Hf-site In near the a-HfO<sub>2</sub>/a-InGaZn<sub>4</sub>O<sub>7</sub> interface, 1.1 Å into the amorphous HfO2 from interface 1, at a site bonded to 7 O by HSE (remark: one site in one model; shallow levels aren't counted) -> stable charge state at the VBM of amorphous InGaZn<sub>4</sub>O<sub>7</sub> 0.00 e, equilibrium defect charge in the n-type limit, E<sub>F</sub> = E<sub>C</sub> of amorphous InGaZn<sub>4</sub>O<sub>7</sub> -1 e
V_O with added H near the a-Al<sub>2</sub>O<sub>3</sub>/a-InGaZn<sub>4</sub>O<sub>7</sub> interface, 6.4 Å into the amorphous InGaZn4O7 from interface 1 by HISS (remark: one site in one model; shallow levels aren't counted; the passivant doesn't stay bonded at the defect; includes a wider rearrangement of the stack) -> stable charge state at the VBM of amorphous InGaZn<sub>4</sub>O<sub>7</sub> 3 e, equilibrium defect charge in the n-type limit, E<sub>F</sub> = E<sub>C</sub> of amorphous InGaZn<sub>4</sub>O<sub>7</sub> 1 e